Q: What does r2SCAN+rVV10 give for Ag2HgO2 (C2/m)?
A: The theoretical density is 8.72 g/cm^3, the E_hull (compound itself excluded from the hull) is 90 meV/atom and the cohesive energy (E_coh) is 2.76 eV per atom.

Q: What does PBE give for Be2AlCrO5 (Cc)?
A: The theoretical density is 3.82 g/cm^3, the E_hull (compound itself excluded from the hull) is 114 meV/atom and the cohesive energy (E_coh) is 5.89 eV per atom.

Q: What does r2SCAN+D4 give for Hg3F2 (Pa-3)?
A: The theoretical density is 9.43 g/cm^3 and the E_hull (compound itself excluded from the hull) is 158 meV/atom.

Task: estimate the r2SCAN result for NaCaCu2P2 (P63/mmc).
Answer: theoretical density 3.74 g/cm^3, E_hull (compound itself excluded from the hull) 19 meV/atom, cohesive energy (E_coh) 3.64 eV per atom and total DOS at the Fermi energy 0.19 per eV per atom

Q: What does r2SCAN give for LaCuSnS3 (Cmcm, No. 63)?
A: The theoretical density is 5.14 g/cm^3 and the cohesive energy (E_coh) is 4.56 eV per atom.

Task: estimate the PBE result for CaY2H6 (Immm, No. 71).
Answer: theoretical density 3.40 g/cm^3, E_hull (compound itself excluded from the hull) 14 meV/atom, cohesive energy (E_coh) 3.30 eV per atom and total DOS at the Fermi energy 0.22 per eV per atom

Measurements on Ag3PO4 (cubic, P-43n) find a density of 6.37 g/cm³ (298 K).
Task: estimate the r2SCAN result for Ag3PO4 (R3m, No. 160).
Answer: theoretical density 6.14 g/cm^3 and cohesive energy (E_coh) 4.12 eV per atom

Task: estimate the r2SCAN result for CuHgO2 (I41/a, No. 88).
Answer: theoretical density 9.53 g/cm^3, E_hull (compound itself excluded from the hull) 40 meV/atom and cohesive energy (E_coh) 3.05 eV per atom

Task: estimate the r2SCAN result for CsCaCo4As4 (P4/mmm, No. 123).
Answer: theoretical density 6.03 g/cm^3, E_hull (compound itself excluded from the hull) 14 meV/atom, cohesive energy (E_coh) 3.79 eV per atom and total DOS at the Fermi energy 0.44 per eV per atom

Task: estimate the PBE result for ordered U2Zr0.5Ti0.5 (Pmmm, No. 47).
Answer: theoretical density 15.30 g/cm^3, E_hull (compound itself excluded from the hull) 67 meV/atom, cohesive energy (E_coh) 6.07 eV per atom and total DOS at the Fermi energy 2.09 per eV per atom

As measured, KHSO4 (mercallite, Pbca) has a density of 2.322 g/cm³.
Q: What does r2SCAN give for KHSO4 (P212121, No. 19)?
A: The theoretical density is 2.19 g/cm^3 and the cohesive energy (E_coh) is 4.15 eV per atom.

Task: estimate the r2SCAN result for Mn6Pt9Ga4 (C2/m, No. 12).
Answer: theoretical density 13.58 g/cm^3, E_hull (compound itself excluded from the hull) 38 meV/atom and total DOS at the Fermi energy 0.17 per eV per atom

Q: What does r2SCAN give for LaRhTe (P63mc)?
A: The theoretical density is 8.33 g/cm^3, the E_hull (compound itself excluded from the hull) is 12 meV/atom, the cohesive energy (E_coh) is 5.16 eV per atom and the total DOS at the Fermi energy is 0.187 per eV per atom.

Task: estimate the r2SCAN result for ZnAlHfN3 (R3m, No. 160).
Answer: theoretical density 7.52 g/cm^3, E_hull (compound itself excluded from the hull) 13 meV/atom and cohesive energy (E_coh) 5.61 eV per atom

Q: What does r2SCAN+rVV10 give for Rb2Pb3O7 (C2/m, No. 12)?
A: The theoretical density is 7.91 g/cm^3, the E_hull (compound itself excluded from the hull) is 33 meV/atom and the cohesive energy (E_coh) is 3.83 eV per atom.

Q: What does PBEsol give for Pb7Te6I2 (P-1, No. 2)?
A: The theoretical density is 7.63 g/cm^3.